Within HSE06, a complex of a substitutional Y impurity at the Al site and a N vacancy defect in wurtzite aluminum nitride (P6₃mc, no. 186) (charge -2, spin 1/2, about Cs symmetry, nucleus: Al with 3 N at 1.93 to 1.99 Å, 2.84 Å from the atom with the most spin, mean of 2 alike) is found to have an aluminum-27 nuclear quadrupole coupling eQV_zz/h of -7.13 MHz, a nuclear quadrupole coupling asymmetry η of 0.31, a Voronoi atomic spin population ρ of 0.168 electrons, a s-orbital spin population in the atom's PAW sphere of 0.033 electrons, an atomic p spin population ρ_p (PAW sphere) of 0.034 electrons and a N_d↑ − N_d↓ in the atom's PAW sphere of 0.004 electrons. Within HSE06, Hf on Al's site next to Hf on Al's site in α-Al2O3 (R-3c) (charge +1, spin 1/2, about D3 symmetry, nucleus: Al with 6 O at 1.81 to 2.00 Å, 2.92 Å from the atom with the most spin, mean of 6 alike) is found to have an aluminum-27 nuclear quadrupole coupling eQV_zz/h of 2.48 MHz, a nuclear quadrupole coupling asymmetry η of 0.71, a Voronoi atomic spin population ρ of 0.002 electrons and a N_d↑ − N_d↓ in the atom's PAW sphere of 0.001 electrons.